First-principles data

orthorhombic Pt5Zn2Al(100) slab (space group Pbam, #55), 13.5 Å film | HSE06 | work function φ 4.92 eV
cubic ScIrCoGa(110) slab (space group F-43m, #216), 6.4 Å film | PBEsol | density of states within about 0.2 eV of the Fermi energy 0.658 states/eV per atom
monoclinic ZnIn5Te8 (space group C2, #5) | r2SCAN | density of states within about 0.4 eV of the Fermi energy 0.410 states/eV per atom
NiPo (space group P63/mmc) | PBEsol | Debye temperature Θ_D from the average sound velocity 225.2 K
monoclinic RbCaVI4Cl2 (space group C2, #5) | mBEEF | calculated bandgap energy 0.83 eV
In4PAsSb2 (space group P3m1), (11-20) surface, 4.4 Å film | PBEsol | IP 5.20 eV
trigonal Pd3AgCu2(10-10) slab (space group P-3m1, #164), 7.1 Å film | PBEsol | work function φ 4.92 eV
tetragonal Cd3ZnSe4 (space group I-42m, #121) | HSE06 | calculated bandgap energy 1.75 eV
Pt8Al (space group I4/mmm), (100) surface, 12.4 Å film | r2SCAN | nearest-neighbor distance averaged over all atoms 2.686 angstrom | distance between the top and bottom atomic planes of the slab 10.89 angstrom | minimum nearest-neighbour distance 2.642 angstrom
δ′-Ti2N, Nb(Ti) defect, 1 in 20 | HSE06 | density of states within about 0.4 eV of the Fermi energy 0.316 states/eV per atom
orthorhombic CaF2 (space group Pnma, #62), Ti(Ca) defect, 1 in 8 | r2SCAN | calculated width of the largest electronic gap close to E_F 5.746 eV | calculated HOMO-LUMO gap 1.855 eV [experimental value: undoped CaF2 (fluorite, Fm-3m): band gap = 12.0 eV]
monoclinic Ag2GaAl6 (space group C2/m, #12), neutral C(i) defect, 27-atom cell | HSE06 | density of states within about 0.4 eV of the Fermi energy 0.310 states/eV per atom
CoPtF6 (space group R-3), (10-10) surface, 5.8 Å film | HISS | net magnetization 0.50 μB/atom
hexagonal LiAuC2(11-20) slab (space group P-6m2, #187), 16.9 Å film | PBEsol | specific surface energy 0.30 J m-2
Ca8As5Se (space group I-4), Si substituting for As (site 1 of 2), 1 in 10 | r2SCAN+SOC (remark: doubtful: it includes the strain energy of another functional's geometry) | ΔE_sub 2.69 eV
monoclinic Pd7SeTe8 (space group C2/m, #12), middle pair | PBEsol (remark: doubtful: the cell, or its vacuum, may be too small for this result) | defect pairing energy (negative when pairing is favourable) -0.111 eV
tetragonal HfNb2N (space group P4/nmm, #129) | PBEsol | atomic volume 14.7 Å³/atom
orthorhombic FeGaGe(010) slab (space group Fddd, #70), 6.4 Å film | HSE12s | net magnetization 0.91 μB/atom
tetragonal GeSi7 (space group I-42m, #121), Sb(Si) defect (site 2 of 3), 1 in 28 | PET-OMat-S (machine-learned potential) | ΔE_sub 0.93 eV
monoclinic Ru4NiGe5 (space group C2/m, #12) | HSE06 | calculated bandgap energy 0.00 eV
cubic Fr2NaInBr6 (space group Fm-3m, #225), neutral In(i) defect, 30-atom cell | HSE06 | calculated width of the largest electronic gap close to E_F 1.323 eV | calculated HOMO-LUMO gap 0.000 eV
VCrIr6 (space group P-6m2), Co substituting for Ir (site 2 of 2), 1 in 18 | r2SCAN | cell length a 5.385 angstrom | unit cell dimension c 4.285 angstrom | ⟨d⟩ from the doped site to its 12 NNs 2.649 angstrom | ΔV_atom/V_atom -1.120 %
monoclinic Mg3Au2Ag2 (space group C2/m, #12), Zn(Mg) defect (next to 2 Ag, 6 Au and 6 Mg), 1 in 12 | PET-OMat-S (machine-learned potential) | ΔE_sub 0.63 eV
trigonal Hf3ZrS7Se (space group P3m1, #156), neutral Vac(S) defect (site 3 of 7), 36-atom cell | r2SCAN+D3(BJ) | mean radial displacement of the defect's first coordination shell (positive outward) 0.342 angstrom | largest host-atom relaxation distance 0.357 angstrom